| crystal | space group | theory | remark | result |
|---|---|---|---|---|
| VMnAl2 | F-43m | HLE17 | doubtful: the gap is so narrow that the bands may be inverted | mh* (harmonic average over directions) 0.587 mₑ |
| tetragonal K2NaTaO8 | I-42m, No. 121 | mTASK | - | mh* (harmonic average over directions) 4.470 mₑ |
| Mg2Sc2S2Se3 | P-3m1 | rVV10 | - | mh* (harmonic average over directions) 0.662 mₑ; modulus of rigidity (Hill average) 9.03 GPa; Young's modulus (Voigt–Reuss–Hill average) 25.05 GPa; elastic modulus C11 66.60 GPa; elastic modulus C12 28.44 GPa |
| orthorhombic InAsO4 | C222_1, No. 20 | r²SCAN+D3(BJ)-ATM | doubtful | mh* (harmonic average over directions) 4.604 mₑ |
| cubic Ba3AsBr3 | Pm-3m, No. 221 | optB88-vdW | - | mh* (harmonic average over directions) 0.321 mₑ; modulus of rigidity (Hill average) 15.68 GPa; Young's modulus (Voigt–Reuss–Hill average) 40.56 GPa; elastic modulus C11 82.24 GPa; elastic modulus C12 7.92 GPa |
| Ba6Te2S3Se | C2 | LDA | - | mh* (harmonic average over directions) 0.479 mₑ |
| orthorhombic KRbCl2F2 | Cmcm, No. 63 | r²SCAN+D4 | doubtful | mh* (harmonic average over directions) 3.223 mₑ |
| rhombohedral PbZn3Se4 | R3m, No. 160 | PBEsol+D3(BJ) | - | mh* (harmonic average over directions) 0.533 mₑ |
| CdBe4S4Se | I-4m2 | MS2 | - | mh* (harmonic average over directions) 0.564 mₑ |
| orthorhombic B4NP2As | Pmm2, No. 25 | TM | doubtful: the gap is so narrow that the bands may be inverted | mh* (harmonic average over directions) 0.285 mₑ |
| rhombohedral Na4BaAs2 | R-3m, No. 166 | WC | - | mh* (harmonic average over directions) 0.599 mₑ; modulus of rigidity (Hill average) 17.56 GPa; Young's modulus (Voigt–Reuss–Hill average) 43.50 GPa; elastic modulus C11 59.04 GPa; elastic modulus C12 19.16 GPa |
| monoclinic Ga2Te2Se | Cm, No. 8 | r²SCAN+D3(BJ) | doubtful | mh* (harmonic average over directions) 0.475 mₑ |
| cubic Mg4TiSiO8 | F-43m, No. 216 | PBEsol | - | mh* (harmonic average over directions) 2.160 mₑ; modulus of rigidity (Hill average) 94.37 GPa; Young's modulus (Voigt–Reuss–Hill average) 239.1 GPa; largest normal-mode wavenumber at the simulation cell's Brillouin-zone center 802.5 1/cm; enthalpy of mixing ΔH_mix from the Fd-3m end members Mg2SiO4 and Mg2TiO4 11.92 meV per atom; Poisson's ratio from the Hill-averaged bulk and shear moduli 0.267 |
| rhombohedral ZnSb2S | R3m, No. 160 | optB88-vdW | - | mh* (harmonic average over directions) 0.134 mₑ |
| trigonal RbKSeS | P3m1, No. 156 | r2SCAN | doubtful: two programs disagree under PBEsol | mh* (harmonic average over directions) 2.052 mₑ |
| K2LiSb | R3m | TASK | doubtful | mh* (harmonic average over directions) 0.688 mₑ |